Relaxed structures from a DFT study of these cases:
- W on Zn's site with added H near the interface of amorphous Al2O3 on amorphous InGaZn4O7
- W on Zn's site near the interface of amorphous Al2O3 on amorphous InGaZn4O7

They can include metastable forms and reference structures, such as a clean host or a free molecule. Learned potentials proposed many of the starting structures, and made any amorphous part.

A periodic cell (Al52Ga11In11O155WZn43, charge +1, net moment 3 μB), relaxed in r2SCAN:
273
Lattice="11 0 0 0 11 0 0 0 25.5228" pbc="T T T"
Al 3.615 1.362 0.044
Zn 3.558 4.4 0.051
Zn 0.544 1.333 0.211
O 5.512 3.909 0.168
O 8.548 7.753 0.174
Al 10.673 4.579 0.352
Zn 2.224 6.981 0.403
Zn 10.501 7.902 0.437
Zn 5.078 8.64 0.397
Ga 6.631 0.502 0.518
O 6.99 9.731 0.596
In 7.547 5.81 0.674
O 3.199 8.853 0.799
Zn 8.611 2.306 1.422
O 2.982 5.597 1.444
O 6.004 7.198 1.433
O 3.94 1.88 1.702
O 10.409 1.543 1.829
O 6.864 1.367 2.124
O 7.741 3.978 2.059
O 10.842 4.462 2.142
O 0.874 7.59 2.069
In 7.738 8.444 2.136
In 5.686 3.188 2.275
Zn 4.459 6.504 2.381
Zn 1.352 5.678 2.594
O 8.701 6.592 2.565
Zn 2.351 8.881 2.648
Zn 10.698 10.888 2.807
Ga 3.044 0.942 3.045
O 9.531 9.343 2.99
O 1.663 10.672 3.034
Zn 0.333 2.764 3.162
O 4.872 4.863 3.328
Zn 10.482 7.648 3.49
In 8.947 4.797 3.625
O 3.794 7.887 3.624
O 6.953 9.558 3.689
Zn 6.335 0.582 3.827
O 2.15 2.409 3.824
O 4.413 10.955 3.781
O 5.427 2.472 4.417
Zn 5.223 8.982 4.431
O 1.94 5.437 4.46
Ga 8.66 9.986 4.648
O 10.193 3.342 4.709
In 3.434 3.832 4.67
O 10.294 0.141 4.812
Zn 5.737 5.776 4.818
O 0.964 8.366 4.79
O 9.953 6.322 5.047
Zn 2.624 7.254 5.079
O 7.557 5.006 5.249
Zn 1.075 10.318 5.161
O 7.666 0.428 5.359
Zn 4.341 0.631 5.631
O 6.37 7.393 5.582
In 0.37 4.802 5.771
Zn 9.426 1.595 5.862
Ga 8.146 6.835 5.899
O 8.916 8.654 5.919
O 2.489 0.287 6.13
O 4.664 4.677 6.096
In 6.452 3.267 6.161
O 4.977 9.772 6.213
In 10.818 7.947 6.537
O 1.871 3.575 6.693
O 3.293 7.673 6.839
Zn 1.476 1.672 6.864
Zn 6.607 10.787 6.879
O 5.424 1.47 7.071
O 8.215 2.494 7.112
Zn 5.348 8.114 7.21
Zn 2.95 9.62 7.288
O 0.6 6.173 7.448
O 0.88 9.474 7.404
O 10.724 1.484 7.575
O 8.695 6.769 7.731
Zn 4.694 5.133 7.968
O 6.251 4.024 8.237
Zn 2.362 6.785 8.241
O 6.711 9.632 8.418
Zn 4.207 1.163 8.544
Zn 9.707 2.883 8.484
Ga 1.997 3.802 8.549
Zn 0.031 10.785 8.504
O 5.604 6.765 8.567
Zn 6.989 2.291 8.704
Zn 7.311 5.589 8.828
Zn 10.278 5.722 8.92
O 3.867 10.278 8.92
O 2.606 2.124 9.021
In 8.289 8.447 8.975
O 3.16 5.072 9.171
O 8.835 4.47 9.352
O 0.427 3.985 9.46
O 9.473 10.06 9.577
O 5.669 1.415 9.913
O 8.573 2.024 10.031
O 2.489 7.576 9.952
Zn 5.688 10.231 10.054
O 1.107 10.803 10.158
O 10.5 7.105 10.284
O 7.555 7.101 10.415
Zn 5.562 7.314 10.412
In 2.844 9.545 10.626
Ga 8.558 0.319 10.687
In 1.921 1.55 10.905
Ga 8.484 3.661 11.058
Ga 1.129 7.194 11.1
Zn 3.502 5.243 11.153
Zn 10.708 9.749 11.233
Ga 5.481 2.517 11.315
O 4.778 8.87 11.281
O 6.686 3.904 11.382
Zn 0.413 4.393 11.389
O 7.125 10.485 11.374
Zn 9.01 6.944 11.683
O 3.387 0.323 11.752
O 3.899 3.363 11.848
O 9.607 4.917 11.881
O 9.812 0.286 12.033
O 4.995 6.162 12.005
O 1.203 8.774 12.035
O 1.732 5.722 12.124
O 0.68 2.616 12.17
Zn 6.554 5.312 12.747
O 9.383 8.623 12.659
O 8.48 2.55 12.909
Ga 10.152 1.777 13.001
Zn 4.782 7.879 12.998
Zn 7.754 9.64 12.975
O 5.547 1.653 13.161
Al 4.057 0.479 13.324
O 7.992 6.219 13.668
Zn 0.026 8.625 13.67
Zn 9.682 5.307 13.811
W 4.282 3.274 13.873
O 3.056 7.537 13.903
Al 2.001 6.107 14.039
O 3.11 1.735 14.1
Ga 7.171 2.197 14.136
O 6.412 8.46 14.087
Zn 1.361 2.744 14.202
O 2.717 4.428 14.254
O 0.251 6.732 14.256
O 4.221 10.036 14.343
O 0.093 1.234 14.424
O 6.146 3.969 14.376
O 10.652 3.871 14.482
O 7.21 10.846 14.568
O 1.263 9.668 14.814
Al 7.611 7.397 14.956
Al 2.868 8.931 14.956
Al 5.819 9.865 15.249
Al 0.337 10.988 15.567
O 7.84 1.938 15.839
O 9.089 7.812 15.856
Al 8.133 0.217 16.042
O 4.363 3.078 15.97
Al 6.006 4.915 16.035
O 4.36 5.583 16.037
O 1.857 6.002 15.998
O 9.686 10.407 15.966
Al 0.225 6.762 16.074
Al 10.787 3.858 16.204
Al 2.95 4.384 16.209
O 6.719 6.532 16.166
O 1.491 3.231 16.293
O 5.322 0.203 16.553
O 3.209 8.422 16.595
O 10.186 5.491 16.711
O 6.465 9.012 16.683
O 7.458 4.279 16.947
Al 9.737 8.965 17
O 0.882 0.541 17.06
Al 4.788 1.798 17.111
O 0.369 8.25 17.067
O 9.843 2.946 17.301
Al 3.507 6.47 17.414
Al 7.96 2.623 17.548
Al 1.588 1.985 17.588
Al 8.642 5.412 17.632
O 7.727 0.079 17.772
Al 6.412 7.524 17.775
Al 1.956 8.676 17.857
O 3.264 1.543 17.971
O 3.077 4.698 17.969
Al 6.085 10.307 18.003
O 6.112 2.478 18.129
O 5.03 6.57 18.406
O 7.778 6.654 18.541
O 2.418 7.193 18.624
O 9.466 9.459 18.679
O 2.252 10.063 18.855
O 1.07 2.947 18.963
O 5.911 8.855 19.043
O 8.743 1.954 19.124
Al 10.178 3.101 19.166
O 9.151 4.61 19.17
O 5.125 0.218 19.338
Al 8.935 0.183 19.27
Al 3.353 0.372 19.3
Al 2.501 4.192 19.546
Al 5.724 3.126 19.719
O 6.438 4.724 20.045
O 3.935 3.098 20.124
O 1.106 5.315 20.072
Al 5.17 5.957 20.064
O 0.721 8.435 20.127
Al 9.99 8.536 20.08
Al 8.134 5.669 20.196
O 10.671 0.29 20.26
Al 2.004 6.975 20.339
Al 1.18 10.166 20.437
O 9.298 7.035 20.476
O 3.554 5.584 20.626
Al 5.019 8.66 20.571
O 7.757 10.806 20.571
O 2.442 0.442 20.813
Al 6.125 0.374 20.923
O 10.509 3.052 20.983
O 3.292 8.345 20.976
O 5.934 2.11 21.146
O 5.854 7.178 21.166
Al 0.542 4.4 21.445
Al 10.742 1.446 21.696
O 9.535 9.215 21.664
O 5.278 9.998 21.657
Al 4.284 2.637 21.864
O 2.161 3.791 22.034
O 8.35 5.579 22.046
O 1.817 6.656 22.144
Al 9.022 7.321 22.212
Al 8.403 10.489 22.249
O 0.942 10.089 22.365
O 9.228 1.135 22.537
Al 3.273 5.346 22.515
Al 2.348 0.333 22.607
O 3.975 1.151 22.768
O 4.707 4.102 22.812
Al 2.96 8.08 22.759
O 1.071 1.632 22.945
O 6.82 0.344 22.968
O 10.762 4.847 22.978
O 7.617 7.978 22.997
O 4.206 6.841 23.142
Al 5.967 7.236 23.084
O 10.43 7.514 23.293
O 7.539 3.394 23.395
Al 8.937 4.6 23.356
Al 10.611 9.33 23.395
Al 5.054 10.563 23.399
O 3.248 9.853 23.493
Al 7.887 1.677 23.555
Al 0.812 6.37 23.677
Al 1.645 3.275 23.779
O 8.951 9.962 23.917
Al 6.03 4.237 24.005
O 2.271 5.099 24.089
O 5.74 8.879 24.104
O 6.532 5.899 24.202
O 1.937 7.869 24.243
Al 7.689 8.896 24.573
O 3.036 2.748 24.74
Al 2.116 9.575 25.031
O 5.041 0.419 25.086
O 0.397 3.165 25.11
O 9.06 4.731 25.137
O 0.292 9.548 25.101
O 7.995 1.481 25.277
O 0.33 6.146 25.434
O 2.171 0.335 25.491

A periodic cell (Al52Ga11In11O155WZn43, net moment 2 μB), relaxed in r2SCAN:
273
Lattice="11 0 0 0 11 0 0 0 25.5228" pbc="T T T"
Al 3.613 1.357 0.051
Zn 3.547 4.393 0.063
Zn 0.539 1.323 0.224
O 5.502 3.896 0.172
O 8.549 7.746 0.18
Al 10.676 4.567 0.358
Zn 2.207 6.989 0.435
Zn 10.5 7.898 0.44
Zn 5.074 8.642 0.401
Ga 6.633 0.504 0.528
O 7 9.735 0.591
In 7.552 5.804 0.68
O 3.199 8.858 0.819
Zn 8.6 2.316 1.438
O 5.999 7.192 1.434
O 2.968 5.589 1.454
O 3.924 1.881 1.708
O 10.396 1.546 1.827
O 6.85 1.377 2.132
O 7.729 3.993 2.068
O 10.836 4.457 2.147
O 0.869 7.578 2.054
In 7.726 8.441 2.133
In 5.669 3.198 2.282
Zn 4.445 6.51 2.382
Zn 1.343 5.668 2.621
O 8.71 6.599 2.585
Zn 2.323 8.879 2.677
Zn 10.684 10.883 2.797
Ga 3.014 0.945 3.047
O 9.512 9.344 2.957
O 1.639 10.675 3.02
Zn 0.314 2.758 3.169
O 4.848 4.872 3.333
Zn 10.45 7.636 3.467
In 8.934 4.798 3.649
O 3.774 7.88 3.635
O 6.922 9.573 3.659
Zn 6.289 0.603 3.839
O 2.131 2.414 3.824
O 4.382 10.969 3.792
O 5.408 2.497 4.408
Zn 5.209 8.982 4.429
O 1.921 5.418 4.487
Ga 8.618 9.998 4.617
O 10.169 3.327 4.713
In 3.419 3.822 4.686
O 0.937 8.333 4.735
O 10.239 0.145 4.781
Zn 5.69 5.797 4.825
O 9.95 6.276 5.069
Zn 2.598 7.247 5.093
O 7.519 5.036 5.248
Zn 0.989 10.287 5.2
O 7.619 0.426 5.358
O 6.318 7.414 5.58
Zn 4.272 0.61 5.652
Zn 9.382 1.607 5.827
In 0.369 4.755 5.817
O 8.89 8.633 5.833
Ga 8.093 6.85 5.895
O 2.428 0.276 6.138
O 4.627 4.704 6.112
In 6.397 3.291 6.161
O 4.954 9.781 6.195
In 10.768 7.868 6.485
O 1.88 3.553 6.757
Zn 1.459 1.654 6.943
O 3.234 7.683 6.863
Zn 6.539 10.832 6.884
O 5.316 1.503 7.076
O 8.158 2.503 7.072
Zn 5.287 8.152 7.216
O 0.769 9.485 7.234
Zn 2.85 9.62 7.32
O 10.657 1.495 7.534
O 0.595 6.164 7.478
O 8.692 6.842 7.717
Zn 4.669 5.136 8.002
O 6.24 4.052 8.231
Zn 2.362 6.735 8.275
Zn 9.657 2.928 8.419
O 6.662 9.676 8.419
Zn 10.889 10.74 8.369
O 5.591 6.795 8.549
Zn 4.091 1.162 8.585
Ga 1.985 3.735 8.636
Zn 6.941 2.288 8.668
Zn 7.291 5.638 8.825
O 3.855 10.257 8.883
Zn 10.286 5.76 8.963
In 8.248 8.51 8.96
O 2.432 2.015 9.121
O 3.166 5.002 9.238
O 8.822 4.529 9.29
O 0.379 3.978 9.463
O 9.426 10.106 9.558
O 5.63 1.409 9.852
O 1.075 10.543 9.903
O 8.535 2.072 9.957
O 2.537 7.55 9.972
Zn 5.785 10.341 10.102
O 10.529 7.078 10.385
O 7.564 7.17 10.411
Zn 5.547 7.447 10.359
In 2.861 9.547 10.601
Ga 8.728 0.448 10.772
In 1.374 1.317 10.899
Ga 8.494 3.679 10.983
Ga 1.192 7.181 11.148
Zn 3.574 5.198 11.243
Zn 10.698 9.69 11.161
Ga 5.566 2.461 11.313
O 6.725 3.91 11.343
O 4.831 9.031 11.307
Zn 0.445 4.417 11.379
O 7.284 10.587 11.388
O 10.3 0.669 11.726
Zn 8.994 7.048 11.728
O 2.857 0.228 11.91
O 9.615 4.831 11.873
O 5.029 6.301 11.867
O 1.221 8.771 12.036
O 4.162 3.458 12.062
O 1.793 5.691 12.134
O 0.842 2.764 12.272
Zn 6.553 5.4 12.649
O 9.426 8.835 12.6
O 5.3 1.321 12.79
O 8.411 2.28 12.932
Zn 4.77 7.909 12.991
Zn 7.694 9.674 12.999
Ga 10.213 2.036 13.17
Al 3.867 0.371 13.28
O 8.066 6.341 13.557
Zn 0.06 8.648 13.645
Zn 9.684 5.294 13.779
W 4.672 3.073 13.928
O 3.062 7.484 13.902
Al 2.05 6.014 14.019
O 0.214 6.715 14.148
O 6.427 8.481 14.086
Ga 7.068 2.02 14.245
Zn 1.639 2.703 14.166
O 0.297 1.191 14.348
O 3.345 1.683 14.339
O 2.911 4.374 14.275
O 5.812 4.615 14.273
O 4.186 9.959 14.349
O 10.516 3.723 14.414
O 7.206 10.855 14.627
Al 7.616 7.398 14.94
O 1.274 9.605 14.869
Al 2.87 8.848 14.987
Al 5.781 9.888 15.264
Al 0.4 10.996 15.559
O 9.101 7.857 15.819
O 8.037 1.893 15.909
O 1.72 5.907 15.886
O 4.615 3.265 16.05
Al 5.899 4.979 16.033
Al 0.15 6.766 15.971
O 9.749 10.414 15.974
Al 8.186 0.19 16.09
Al 10.818 3.862 16.123
O 4.304 5.765 16.122
O 1.533 3.251 16.242
Al 2.975 4.477 16.161
O 6.794 6.531 16.206
O 5.331 0.22 16.567
O 10.094 5.484 16.564
O 3.186 8.375 16.638
O 6.346 8.98 16.693
O 7.407 4.26 16.901
Al 9.772 8.967 16.998
O 0.925 0.564 17.057
Al 4.874 1.845 17.101
O 0.362 8.182 17.073
O 9.94 2.997 17.302
Al 1.63 2.024 17.544
Al 8.028 2.655 17.529
Al 3.559 6.503 17.538
Al 8.583 5.416 17.554
Al 6.43 7.527 17.804
O 7.739 10.948 17.793
O 3.315 1.58 17.928
Al 1.927 8.654 17.871
O 3.061 4.727 17.962
Al 6.066 10.285 18.004
O 6.194 2.427 18.181
O 5.072 6.575 18.497
O 7.803 6.654 18.557
O 2.422 7.2 18.677
O 9.526 9.441 18.688
O 2.24 10.063 18.844
O 1.13 2.939 18.963
O 8.816 1.914 19.061
Al 10.228 3.104 19.126
O 9.143 4.591 19.106
O 5.956 8.852 19.087
O 5.107 0.194 19.341
Al 8.947 0.152 19.259
Al 3.343 0.389 19.259
Al 2.515 4.184 19.534
Al 5.764 3.112 19.733
O 3.965 3.105 20.119
O 6.472 4.709 20.076
O 1.125 5.307 20.088
Al 5.205 5.935 20.136
Al 10.017 8.517 20.091
Al 8.179 5.652 20.171
O 0.745 8.431 20.155
O 10.683 0.273 20.278
Al 2.014 6.97 20.377
Al 1.194 10.168 20.437
O 9.346 7.006 20.485
Al 5.036 8.649 20.593
O 7.771 10.819 20.58
O 3.572 5.578 20.656
O 2.46 0.44 20.802
Al 6.122 0.357 20.898
O 10.522 3.05 20.956
O 3.312 8.336 21.006
O 5.94 2.088 21.16
O 5.869 7.175 21.215
Al 0.559 4.382 21.449
Al 10.744 1.447 21.686
O 9.532 9.201 21.666
O 5.298 9.994 21.671
Al 4.287 2.63 21.861
O 2.178 3.774 22.043
O 8.367 5.564 22.04
O 1.83 6.646 22.168
Al 9.032 7.307 22.215
Al 8.414 10.493 22.252
O 0.96 10.077 22.371
O 9.237 1.141 22.544
Al 3.282 5.333 22.534
Al 2.357 0.326 22.6
O 3.979 1.145 22.773
O 4.718 4.09 22.816
Al 2.978 8.072 22.785
O 1.073 1.626 22.936
O 6.837 0.329 23.001
O 10.772 4.824 22.981
O 7.634 7.956 23.02
Al 5.978 7.227 23.111
O 4.215 6.824 23.175
O 10.443 7.503 23.293
O 7.542 3.385 23.401
Al 8.941 4.59 23.358
Al 10.624 9.32 23.396
Al 5.068 10.564 23.406
O 3.26 9.847 23.507
Al 7.895 1.669 23.569
Al 0.82 6.357 23.69
Al 1.646 3.262 23.784
O 8.968 9.956 23.918
Al 6.032 4.222 24.015
O 2.271 5.084 24.099
O 5.748 8.869 24.112
O 6.544 5.881 24.215
O 1.946 7.861 24.261
Al 7.701 8.897 24.577
O 3.04 2.74 24.741
Al 2.122 9.572 25.042
O 5.041 0.416 25.097
O 0.401 3.154 25.115
O 9.063 4.718 25.14
O 0.297 9.541 25.104
O 7.999 1.484 25.292
O 0.324 6.135 25.434
O 2.168 0.333 25.493

A periodic cell (Al52Ga11In11O155WZn43, charge +4), relaxed in r2SCAN:
273
Lattice="11 0 0 0 11 0 0 0 25.5228" pbc="T T T"
O 2.159 0.327 0.031
Al 3.602 1.354 0.093
Zn 3.562 4.406 0.065
Zn 0.538 1.333 0.235
O 5.534 3.942 0.174
O 8.519 7.713 0.183
Al 10.667 4.571 0.384
Zn 2.212 6.983 0.42
Zn 10.479 7.892 0.417
Zn 5.07 8.648 0.412
Ga 6.63 0.493 0.531
In 7.504 5.789 0.645
O 6.972 9.72 0.604
O 3.193 8.846 0.814
Zn 8.599 2.333 1.408
O 6.008 7.183 1.443
O 2.971 5.595 1.462
O 3.913 1.909 1.75
O 10.398 1.587 1.856
O 6.842 1.399 2.125
O 7.747 4.013 2.08
O 0.877 7.6 2.055
In 7.723 8.444 2.138
O 10.826 4.48 2.186
In 5.685 3.21 2.257
Zn 4.436 6.537 2.371
Zn 1.34 5.704 2.604
Zn 2.329 8.901 2.647
O 8.748 6.659 2.659
Zn 10.691 10.914 2.789
O 9.511 9.396 2.956
Ga 3.025 0.967 3.092
O 1.652 10.698 3.058
Zn 0.326 2.777 3.189
O 4.882 4.883 3.3
Zn 10.45 7.681 3.437
In 8.975 4.82 3.632
O 3.795 7.921 3.628
O 6.93 9.603 3.658
Zn 6.297 0.618 3.819
O 4.39 0.002 3.856
O 2.127 2.419 3.925
Zn 5.198 9.066 4.411
O 5.378 2.514 4.453
O 1.952 5.452 4.472
In 3.466 3.87 4.63
Ga 8.63 10.041 4.595
O 0.95 8.373 4.73
O 10.281 0.185 4.799
O 10.218 3.377 4.767
Zn 5.747 5.814 4.763
O 9.977 6.322 5.094
Zn 2.613 7.292 5.063
Zn 1.055 10.318 5.146
O 7.561 5.047 5.236
O 7.636 0.482 5.323
O 6.367 7.43 5.519
Zn 4.323 0.692 5.713
Zn 9.36 1.621 5.812
In 0.407 4.844 5.798
Ga 8.148 6.894 5.821
O 8.91 8.701 5.842
O 2.458 0.317 6.141
O 4.637 4.77 6.075
In 6.414 3.336 6.151
O 5.027 9.834 6.241
In 10.799 7.955 6.465
Zn 1.389 1.75 6.639
O 1.838 3.609 6.795
O 3.255 7.755 6.829
Zn 6.591 10.927 6.89
O 8.122 2.474 7.088
Zn 5.264 8.108 7.076
O 5.321 1.578 7.192
O 0.85 9.489 7.312
Zn 2.925 9.706 7.344
O 0.642 6.245 7.449
O 10.711 1.53 7.534
O 8.724 6.905 7.659
Zn 4.676 5.199 7.955
O 6.266 4.148 8.192
Zn 9.627 2.924 8.328
Zn 2.389 6.841 8.256
Zn 0.051 10.815 8.399
O 5.62 6.886 8.504
O 6.87 9.961 8.518
Zn 7.319 5.743 8.641
Zn 6.812 2.36 8.707
Ga 1.98 3.765 8.658
Zn 4.133 1.305 8.76
In 8.3 8.57 8.842
Zn 10.378 5.834 8.928
O 3.889 10.366 8.939
O 8.876 4.625 9.081
O 3.162 5.1 9.169
O 2.54 2.179 9.357
O 0.397 4.078 9.498
O 9.527 10.094 9.573
O 8.545 2.158 9.951
O 2.614 7.635 9.983
Zn 5.767 10.438 10.044
O 1.135 10.638 10.02
O 5.694 1.475 10.065
O 7.626 7.261 10.339
Zn 5.644 7.531 10.317
O 10.543 7.149 10.362
Ga 8.794 0.458 10.595
Ga 8.532 3.917 10.732
In 2.933 9.636 10.666
In 1.462 1.405 10.999
Zn 3.628 5.396 11.072
Ga 1.207 7.266 11.078
Zn 10.745 9.766 11.224
O 6.83 3.801 11.35
O 4.933 9.101 11.303
Zn 0.484 4.456 11.405
O 7.27 10.994 11.532
O 10.224 0.72 11.728
Ga 6.55 1.935 11.664
Zn 8.992 7.119 11.697
O 9.625 4.887 11.827
O 5.127 6.342 11.829
O 3.008 0.341 12.004
O 1.829 5.781 12.075
O 1.24 8.793 12.084
O 0.711 2.783 12.332
O 4.159 3.839 12.375
Zn 6.596 5.316 12.56
O 9.401 8.883 12.622
Zn 4.844 7.949 12.938
Zn 7.707 9.78 13.011
O 8.098 2.106 13.079
O 5.42 1.635 13.181
Ga 9.976 1.978 13.158
Al 3.964 0.532 13.409
O 8.029 6.352 13.539
Zn 0.032 8.608 13.649
Zn 9.596 5.261 13.751
Al 2.017 6.132 13.904
O 3.16 7.498 13.916
W 4.338 3.443 14.074
O 6.157 4.172 14.141
O 6.437 8.513 14.067
Zn 1.378 2.544 14.172
O 0.247 6.637 14.196
O 3.24 1.891 14.345
O 2.556 4.386 14.268
O 0.049 1.094 14.359
O 10.215 3.6 14.411
O 4.192 10.049 14.407
Ga 6.965 1.823 14.527
O 7.136 10.851 14.728
O 1.254 9.558 14.87
Al 7.545 7.358 14.965
Al 2.884 8.884 14.982
Al 5.786 9.78 15.337
O 5.466 2.404 15.592
Al 0.29 10.889 15.561
O 4.355 4.565 15.755
Al 6.188 4.679 15.917
O 9.092 7.6 15.896
O 8.104 1.785 16.009
O 1.926 6.144 15.976
O 6.455 6.415 15.994
Al 0.153 6.746 16.014
O 9.671 10.225 15.986
Al 10.601 3.67 16.102
Al 8.168 0.069 16.204
O 1.359 3.191 16.206
Al 2.572 4.5 16.19
O 10.265 5.355 16.631
O 3.203 8.35 16.644
O 6.63 8.859 16.658
O 5.281 10.924 16.706
O 7.619 4.212 16.862
O 0.902 0.521 16.993
Al 4.99 1.606 17.127
O 0.335 8.171 17.086
Al 9.677 8.814 17.063
O 9.911 2.874 17.416
Al 3.335 6.561 17.513
Al 1.605 1.953 17.551
Al 8.044 2.562 17.632
Al 8.759 5.34 17.643
Al 6.362 7.379 17.696
O 3.346 1.577 17.831
O 2.943 4.776 17.882
Al 1.883 8.72 17.886
O 7.702 10.952 17.896
Al 6.099 10.159 18.118
O 6.191 2.454 18.161
O 4.967 6.387 18.249
O 7.776 6.574 18.415
O 2.344 7.261 18.708
O 9.475 9.413 18.708
O 2.227 10.118 18.839
O 1.156 2.906 18.951
O 5.759 8.681 18.999
O 8.763 1.904 19.198
Al 10.237 3.044 19.224
O 9.19 4.573 19.197
Al 3.357 0.423 19.279
Al 8.935 0.134 19.353
O 5.125 0.175 19.366
Al 2.498 4.192 19.527
Al 5.744 3.102 19.739
O 6.448 4.718 20.016
Al 5.156 5.93 20.017
O 3.94 3.095 20.062
O 1.094 5.281 20.092
Al 9.98 8.527 20.125
Al 8.135 5.619 20.209
O 0.706 8.441 20.165
O 10.662 0.263 20.277
Al 1.955 6.975 20.403
O 9.197 7.055 20.454
Al 1.182 10.174 20.458
O 3.537 5.574 20.581
Al 4.958 8.634 20.605
O 7.721 10.741 20.612
O 2.443 0.465 20.806
Al 6.106 0.364 20.994
O 10.575 2.995 21.006
O 3.238 8.346 21.014
O 5.815 7.142 21.14
O 5.901 2.103 21.166
Al 0.585 4.352 21.483
Al 10.75 1.39 21.75
O 9.54 9.201 21.702
O 5.256 9.964 21.682
Al 4.216 2.65 21.857
O 2.224 3.744 22.046
O 8.389 5.538 22.049
O 1.81 6.611 22.172
Al 9.002 7.293 22.222
Al 8.374 10.445 22.288
O 0.926 10.117 22.372
Al 3.283 5.336 22.53
Al 2.352 0.336 22.616
O 9.215 1.097 22.551
O 3.973 1.145 22.769
O 4.714 4.107 22.791
Al 2.948 8.076 22.797
O 6.794 0.334 22.981
O 1.076 1.628 22.993
O 10.789 4.79 23.007
O 7.593 7.973 22.979
O 4.196 6.836 23.142
Al 5.952 7.224 23.079
O 10.421 7.482 23.293
O 7.544 3.376 23.398
Al 8.956 4.563 23.375
Al 10.597 9.315 23.401
Al 5.032 10.553 23.429
O 3.227 9.854 23.521
Al 7.879 1.658 23.565
Al 0.805 6.342 23.702
Al 1.658 3.263 23.823
O 8.929 9.931 23.948
Al 6.032 4.223 23.985
O 2.277 5.081 24.104
O 5.727 8.861 24.117
O 6.534 5.887 24.176
O 1.918 7.86 24.258
Al 7.662 8.867 24.584
O 3.064 2.74 24.764
O 5.024 0.411 25.12
O 0.277 9.541 25.105
Al 2.099 9.577 25.056
O 0.419 3.166 25.162
O 9.055 4.703 25.159
O 7.992 1.469 25.289
O 0.319 6.133 25.453
